Computed values

Compound	Symmetry	Method	Result
Al2ZnLa3	P4/mmm	r2SCAN meta-GGA	ε2^inter(3 eV) 9.9; ε2^inter(5 eV) 4.7
NbTiS4	P2/m	r²SCAN+rVV10	ε2^inter(3 eV) 2.8; ε2^inter(5 eV) 10
Pd5YLaGe2	P4/mmm	r2SCAN meta-GGA	ε2^inter(0.5 eV) 42; ε2^inter(0.75 eV) 46; ε2^inter(1 eV) 25; ε2^inter(1.25 eV) 26; ε2^inter(1.5 eV) 27; ε2^inter(2 eV) 25
Sc6P3Se2S	C2/m	r2SCAN meta-GGA	ε2^inter(0.5 eV) 4.4; ε2^inter(0.75 eV) 1.6; ε2^inter(1 eV) 5.0; ε2^inter(1.25 eV) 5.2; ε2^inter(1.5 eV) 3.2; ε2^inter(2 eV) 4.7
PdNiTe2	P-1	r2SCAN meta-GGA	ε2^inter(0.5 eV) 57; ε2^inter(0.75 eV) 41; ε2^inter(1 eV) 33; ε2^inter(1.25 eV) 28; ε2^inter(1.5 eV) 23; ε2^inter(2 eV) 13
PtSr4AsO	I4mm	r²SCAN+rVV10	ε2^inter(0.5 eV) 2.7; ε2^inter(0.75 eV) 3.2; ε2^inter(1 eV) 4.4; ε2^inter(1.25 eV) 5.4; ε2^inter(1.5 eV) 3.3; ε2^inter(2 eV) 6.9
SnCaSr	P63/mmc	r2SCAN meta-GGA	ε2^inter(3 eV) 8.5; ε2^inter(5 eV) 7.1
ZnSr2As	Amm2	r²SCAN+rVV10	ε2^inter(3 eV) 8.3; ε2^inter(5 eV) 5.7
Ga2Y4Ge5	P2/m	r2SCAN meta-GGA	ε2^inter(3 eV) 16; ε2^inter(5 eV) 8.4
Y3Mg3Rh2Zn	P-62m	r2SCAN meta-GGA	ε2^inter(0.5 eV) 101; ε2^inter(0.75 eV) 43; ε2^inter(1 eV) 35; ε2^inter(1.25 eV) 35; ε2^inter(1.5 eV) 28; ε2^inter(2 eV) 19
Ga2Ni5Sb	I4/mmm	r2SCAN meta-GGA	ε2^inter(3 eV) 8.1; ε2^inter(5 eV) 10
Ni2Cu3Au4	C2/m	r2SCAN meta-GGA	ε2^inter(0.5 eV) 28; ε2^inter(0.75 eV) 25; ε2^inter(1 eV) 25; ε2^inter(1.25 eV) 26; ε2^inter(1.5 eV) 27; ε2^inter(2 eV) 18
Ga4CuNi3Y2	P-4m2	r2SCAN meta-GGA	ε2^inter(0.5 eV) 97; ε2^inter(0.75 eV) 44; ε2^inter(1 eV) 24; ε2^inter(1.25 eV) 16; ε2^inter(1.5 eV) 14; ε2^inter(2 eV) 12
Ti3ZrAs2	I4mm	r2SCAN meta-GGA	ε2^inter(3 eV) 11; ε2^inter(5 eV) 10
CaMgGa2	Pnma	r2SCAN meta-GGA	ε2^inter(0.5 eV) 62; ε2^inter(0.75 eV) 42; ε2^inter(1 eV) 29; ε2^inter(1.25 eV) 20; ε2^inter(1.5 eV) 20; ε2^inter(2 eV) 17
ZrNi4Rh	F-43m	r2SCAN meta-GGA	ε2^inter(0.5 eV) 91; ε2^inter(0.75 eV) 91; ε2^inter(1 eV) 65; ε2^inter(1.25 eV) 45; ε2^inter(1.5 eV) 34; ε2^inter(2 eV) 24
Al4PtScGe2	R-3m	r2SCAN meta-GGA	ε2^inter(0.5 eV) 13; ε2^inter(0.75 eV) 19; ε2^inter(1 eV) 18; ε2^inter(1.25 eV) 16; ε2^inter(1.5 eV) 19; ε2^inter(2 eV) 26
Y2Pd2In3	C2/m	r2SCAN meta-GGA	ε2^inter(3 eV) 10; ε2^inter(5 eV) 7.2
AgCa2Si3	Fddd	r2SCAN meta-GGA	ε2^inter(3 eV) 15; ε2^inter(5 eV) 7.0
Sr2Ir4AlGe3	P-4m2	r2SCAN meta-GGA	ε2^inter(3 eV) 11; ε2^inter(5 eV) 5.5
SnY6As2Se3	C2/m	r²SCAN+rVV10	ε2^inter(0.5 eV) 8.6; ε2^inter(0.75 eV) 4.8; ε2^inter(1 eV) 3.5; ε2^inter(1.25 eV) 3.8; ε2^inter(1.5 eV) 5.4; ε2^inter(2 eV) 6.9
InPdLa2	P4/mmm	r2SCAN meta-GGA	ε2^inter(0.5 eV) 44; ε2^inter(0.75 eV) 40; ε2^inter(1 eV) 31; ε2^inter(1.25 eV) 31; ε2^inter(1.5 eV) 24; ε2^inter(2 eV) 20
Y3Zr2TaN6	C2/m	r2SCAN meta-GGA	ε2^inter(0.5 eV) 42; ε2^inter(0.75 eV) 47; ε2^inter(1 eV) 17; ε2^inter(1.25 eV) 7.7; ε2^inter(1.5 eV) 4.2; ε2^inter(2 eV) 1.8
lead diselenide	I4/mcm	r²SCAN+rVV10	ε2^inter(3 eV) 14; ε2^inter(5 eV) 10